Computed values

crystal, space group, method, remark, result
TiIrCuZn, F-43m, DFT (r2SCAN), -, per-atom electron population of the occupied Ti(3d) states 3.0; band center ε_3d − EF of occupied Ti states -2.52 eV; per-atom electron population of the occupied Ir(5d) states 8.2; band center ε_5d − EF of occupied Ir states -3.16 eV; per-atom electron population of the occupied Cu(3d) states 9.7; band center ε_3d − EF of occupied Cu states -3.53 eV
trigonal Sr2IrIn6, P-3m1, DFT (r2SCAN), -, interband ε2 at 3 eV 13; interband ε2 at 5 eV 4.6
orthorhombic SrPmAl3O7, Cmm2, hybrid DFT (HSE06), 4f levels left out, theoretical band-gap energy 5.97 eV
rhombohedral Na4In3AsS8, R-3m, DFT (r2SCAN), -, minimum As–S interatomic distance 2.62 Å; minimum In–S interatomic distance 2.63 Å; minimum Na–S interatomic distance 2.87 Å
rhombohedral Pb2ZrTiO6 (PZT 50/50), R3m, DFT (r2SCAN), -, elastic constant C11 240 GPa; elastic constant C12 111 GPa; elastic constant C13 70.8 GPa; elastic constant C33 200 GPa; elastic constant C44 16.9 GPa; elastic constant C14 21.8 GPa
KNaSeO3, P-3m1, r2SCAN with spin–orbit coupling, -, hole-band spin splitting 0.00 meV; valence-band linear Rashba/Dresselhaus spin-splitting coefficient 0.00 eV Å; conduction-band spin splitting Δc 0.00 meV; linear spin-splitting coefficient of the conduction band 0.00 eV Å
orthorhombic AgPSe, Pnma, DFT (r2SCAN), -, electric field gradient (EFG) Vzz at silver nuclei -8.41 ×10²¹ V/m²; asymmetry parameter of the electric field gradient at Ag 0.30; electric field gradient (EFG) Vzz at phosphorus nuclei -7.55 ×10²¹ V/m²; asymmetry parameter of the electric field gradient at P 0.07; electric field gradient (EFG) Vzz at selenium nuclei 40.8 ×10²¹ V/m²; asymmetry parameter of the electric field gradient at Se 0.35
La2Ga2Te, R-3m, r2SCAN+rVV10, -, reflectance (λ = 450 nm) 39 %; reflectance (λ = 550 nm) 45 %; reflectance (λ = 633 nm) 50 %; reflectance (λ = 650 nm) 49 %
tetragonal La2Pt3Zn4Ga, P-4m2, DFT (r2SCAN), -, theoretical band-gap energy 0.00 eV
BaSrFe2O6, P4/mmm, r2SCAN+U, -, electric field gradient (EFG) Vzz at barium nuclei 0.78 ×10²¹ V/m²; asymmetry parameter of the electric field gradient at Ba 0.00; Ba quadrupolar coupling magnitude 4.45 MHz; highest pure quadrupole resonance frequency of barium 2.22 MHz; electric field gradient (EFG) Vzz at strontium nuclei -0.39 ×10²¹ V/m²; asymmetry parameter of the electric field gradient at Sr 0.00
hexagonal Y3IrIn3Ge2, P-62m, DFT (r2SCAN), -, electric field gradient (EFG) Vzz at yttrium nuclei 2.80 ×10²¹ V/m²; asymmetry parameter of the electric field gradient at Y 0.87; electric field gradient (EFG) Vzz at indium nuclei -16.6 ×10²¹ V/m²; asymmetry parameter of the electric field gradient at In 0.35; In quadrupolar coupling magnitude 310 MHz; highest pure quadrupole resonance frequency of indium 51.2 MHz
orthorhombic BiFeSe, Pbca, DFT (r2SCAN), -, minimum Fe–Se interatomic distance 2.49 Å; minimum Bi–Fe interatomic distance 2.83 Å
La3SnO, C2/m, r2SCAN+rVV10, -, minimum La–O interatomic distance 2.36 Å; minimum La–Sn interatomic distance 3.33 Å
orthorhombic KTm2Cu3Se5, Cmcm, r2SCAN shifted to the HSE06 gap, -, n∞ 2.70; high-frequency dielectric constant 7.30; RI at 589 nm 3.02; birefringence in the long-wavelength limit 0.143; Δn(589 nm) 0.210; absorption threshold for vertical transitions at α = 1 μm⁻¹ 2.43 eV
orthorhombic TaMoRhPt, Pmmm, DFT (r2SCAN), -, compression modulus 279 GPa
hexagonal Ti3Cr2Ge3, P63/mcm, DFT (r2SCAN), -, per-atom electron population of the occupied Ge(4p) states 3.1; band center ε_4p − EF of occupied Ge states -3.81 eV